PET-OMAD-S (machine-learned potential) run on Ru3Ir (space group Pm-3m) finished: bulk modulus = 330 GPa
PET-OMat-S (machine-learned potential) run on C3 Nb2 Ti1 (space group Immm) finished: bulk modulus = 278 GPa
Stillinger-Weber (force field) run on Hg1 Se1 Te2 Zn2 (space group P3m1) finished: bulk modulus = 54 GPa
revPBE+D3(BJ) run on ordered Mg₀.₅Cd₀.₅In₂O₄ (space group F4̄3m) finished: bulk modulus = 130 GPa
r2SCAN meta-GGA run on SnGe2Si3N8 (space group Pm) finished: bulk modulus = 174 GPa
MACE-MPA-0+D3(BJ) (machine-learned potential) run on ordered InTe₀.₅Se₀.₅ (space group Pmn2₁) finished: bulk modulus = 24 GPa
PET-OMat-S+D3(BJ) (machine-learned potential) run on Bi1 Sb1 Se1 Te2 (space group R3m) finished: bulk modulus = 36 GPa
PBE+D3(BJ) run on ordered Bi₂Se₀.₅S₂.₅ (space group Pm) finished: bulk modulus = 37 GPa